Calculated properties

Compound & System & Theory & F-Si bond distance at the defect in the 64-site cell [Å] \\
\hline
Si (silicon) & F–As defect pair (F$_{i}$–As$_{Si}$), C3v-symmetric defect, net charge 0 & PBEsol at r2SCAN's lattice & 1.798 \\